Formula; Symmetry; Method; Smaller of the donor d-orbital contribution to the VBM and the acceptor d-orbital contribution to the CBM [%]
KAg2NbSe4; No. 40; r²SCAN+rVV10; 18
MnTaNbO6; P42nm; r²SCAN+U; 52
Fe2ScNbO6; No. 1; r²SCAN+U; 55
double perovskite Ca2FeMoO6; -; r²SCAN+U; 58
double perovskite Ba2FeMoO6; -; r²SCAN+U; 57
KAg2VS4; No. 28; r²SCAN+rVV10; 26
Ba2FeNbO6; Fm-3m; r²SCAN+U; 6
LiMnVO4; No. 74; r²SCAN+U; 48
Cs2AgNbSe4; Fddd; r²SCAN+rVV10; 13
LiFeNbO4; No. 8; r²SCAN+U; 79
MnAl2TiO6; No. 146; r²SCAN+U; 51
Mn2Mo2O7F2; No. 10; r²SCAN+U; 50